Calculated properties

Formula	Space group	System	Theory	Result
AlGaS₃	R-3	-	DFT-PBEsol	single-crystal elastic constant C13 55.87 GPa; single-crystal elastic constant C33 169.9 GPa; single-crystal elastic constant C44 31.84 GPa; ν (Hill average) 0.318; aggregate compressional wave velocity V_P 6.459 km s⁻¹; shear sound speed (polycrystalline) 3.334 km s⁻¹
MoO₃	-	ultrathin sheet	hybrid DFT (HSE06)	calculated E_gap 2.9 eV
LiPdGa2	Pm-3m	-	DFT (r2SCAN)	N(E) within ~0.4 eV of E_F 0.289 states/eV per atom; relative energy vs. Fm-3m ordering 73.22 meV atom⁻¹
Ni₂Co₄Fe₃Si₃	P-3m1	-2% (0001) biaxial strain	DFT-PBE	unit cell dimension a 3.894 Å; c-axis lattice parameter 9.979 Å; density 7.667 g/cm³; average nearest-neighbor distance 2.374 Å; min. Si–1NN distance 2.358 Å; longest Si–neighbour distance in the first coordination sphere 2.820 Å